DFT results

* HgZn4Te5 [Cm], neutral Hg-on-Zn antisite (site 1 of 4), 30-atom cell, from the pure elements: DFT (PBE) (remark: doubtful) formation energy 0.66 eV
* CoPt2Ni [Pmmm], (110) surface, 6.4 Å film: DFT (PBE) work function 5.23 eV